First-principles data

Formula; System; Method; Remark; Result
a-HfO2 with a surface OH coverage of 6.7 per nm²; "tetrakis(tert-butoxo)hafnium adsorbed on a full inhibitor layer of ethanol (bound by EtOH + OH* → C2H5O* + H2O; 5.9 per nm²), less one molecule per cell,, supercell area of 1.19 nm²"; optB88-vdW//r2SCAN+rVV10; "not checked against measurements; crowded by its periodic images; one patch of a glass that a learned potential made"; adsorption energy of the intact molecule, negative when bound -1.54 eV
bare TiN(100) slab; "reaction [C4H9S]* + AlHMe2 → Me* + [C4H9S]AlHMe (AlHMe2 = hydridodimethylaluminium) at a full inhibitor layer of butanethiol (bound by BuSH → C4H9S* + ½ H2; 5.6 per nm²), A = 1.78 nm², P = 10 Pa"; transition-state theory on optB88-vdW//r2SCAN+rVV10; "not checked against measurements; from a constrained structure, not a true saddle; in the adsorbed product the ligand only bridges to the surface; its electronic state is in doubt; other bonds change too; the reference layer relaxed to a lower form; the top may be a constrained point on the way into the layer; with estimated vibrations"; "log10 of the net turnover frequency in s⁻¹ at 150 °C, neglecting competing reactions -10.8; log10 of the net turnover frequency in s⁻¹ at 250 °C, neglecting competing reactions -8.6; log10 of the net turnover frequency in s⁻¹ at 350 °C, neglecting competing reactions -7.2"
α-cristobalite SiO2(101) surface with a single-silanol density of 4.9 nm⁻²; reaction Ru(tmm)(CO)3 → Ru(tmm)(CO)2* + CO (Ru(tmm)(CO)3 = tricarbonyl(trimethylenemethane)ruthenium), supercell area of 1.63 nm²; ωB97M-V//r2SCAN+rVV10; "r2SCAN+rVV10 missed its lab check on barriers; a lower path may exist"; "ETS − EIS, with the adsorbed state as initial state (IS) 1.62 eV; TS energy relative to separated reactants 1.02 eV"
a-Al2O3 with a surface OH coverage of 7.2 per nm²; inhibitor layer of (3-aminopropyl)triethoxysilane (bound by APTES + H* → SiC7H18NO2* + C2H6O), supercell area of 1.11 nm²; rev-vdW-DF2//r2SCAN+rVV10; "r2SCAN+rVV10 missed its lab check on layers' densities and losses; one more molecule would fit; one patch of a glass that a learned potential made; the slab has a lower form"; saturation packing density, limited by available sites or by a loss of over 0.9 eV in energy gain relative to the first molecule 0.9 molecules per nm²